Formula	System	Method	Remark	Initial-state O 1s core-level shift (CLS) from the mean O binding energy in the defect-free film [eV]	Initial-state oxygen 1s core-electron binding energy minus that of the same atom without the defect [eV]
InGaZnO₄ in the amorphous state	O atom (bonded to 2 In and 1 Ga; 3.33 Å from the defect) at interstitial H (charge -1; as a hydroxyl; nearest metals Ga at 2.5 Å, Zn at 2.7 Å, In at 3.0 Å, In at 3.2 Å and Zn at 3.6 Å)	DFT-r2SCAN	not checked against measurements; a learned potential made the glass; metals trap two of the electrons, and in HSE06 such forms are almost never as stable as charge +1; includes a lasting rearrangement of the glass; without the cell's charged background, about 0.2 eV higher per unit of positive charge; with the core hole its sign may differ	-0.10	0.02